DFT results

Pd2TiSn (I4/mmm) | DFT-r2SCAN | electronic density of states N(E_F) with SO coupling 0.48 per eV per atom